First-principles data

Calculations on isolated Mg adatom on an unsupported hBN monolayer with dielectric-dependent range-separated hybrid r²SCAN (remark: the conduction band edge is a weakly bound state; such values missed their lab check) yield a transition level below conduction band (+1/0) of 5.19 eV.
With r²SCAN-D4//ωB97X-D3(BJ), we obtain for the gas-phase dissociative electron attachment e⁻ + B(CF3) → B + CF3⁻ (remark: not checked against measurements) a thermochemical threshold energy at 0 K of 1.54 eV.
With r²SCAN, we obtain for N at the Σ3(112)[11̄0] symmetric tilt GB in fcc Rh (interstitial, 5.65 solute atoms/nm²) (remark: the solute changed the boundary's structure) a shortest N-Rh distance of 1.99 Å, a Bader charge of the N solute of -0.83 e and an expansion normal to the boundary, relative to the clean one of 0.30 Å.
Calculations on randomly placed Zr vacancies in ZrSi2 (space group Cmcm) (2.9 per 100 lattice sites, or 9% of the Zr sites, atoms at rest, averaged over directions) with LDA + Kubo-Greenwood on PBEsol geometries (remark: not checked against measurements) yield a residual resistivity of 124 μΩ cm and a residual resistivity per defect concentration of 42 μΩ cm per % of sites.